DFT-r2SCAN run on intermetallic Y₈IrAg₂ [C2/m] finished: ρλ along the worst axis = 45.2 ×10⁻¹⁶ Ω m², spin polarization P of the electric current = 24 %
DFT-r2SCAN run on intermetallic Y₂NiAu₃Ga₄ [P4̄m2] finished: ρλ along the worst axis = 15.7 ×10⁻¹⁶ Ω m²